DFT results

| crystal | space group | theory | result |
|---|---|---|---|
| C₁₃H₁₃CuN₃O₃ | P2₁ | r2SCAN+rVV10 | rigidity modulus 5.9 GPa; Young's modulus 15.5 GPa; Poisson ratio 0.30; mass per unit volume 1.65 g/cm³; bulk modulus 12.2 GPa; elastic anisotropy index Aᵁ 1.5 |
| Y₆P₅F | C2/m | DFT (r2SCAN) | absorption cross section per unit volume of a small sphere in water from 400 to 700 nm 11 μm²/μm³; absorption cross section per unit volume of a small sphere in water from 700 to 1350 nm 16 μm²/μm³ |
| MgIn₂Se₄ | R3̄m | r2SCAN+rVV10 | elastic modulus c11 73.4 GPa; elastic modulus c12 32.3 GPa; elastic modulus c13 15.5 GPa; elastic modulus c33 48.4 GPa; elastic modulus c44 10.2 GPa; elastic modulus c14 -2.9 GPa |
| MnZrO₄ | P2/c | r2SCAN+U | average Bader charge of Mn 2.03 e; average Bader charge of Zr 2.70 e; average Bader charge of O -1.18 e |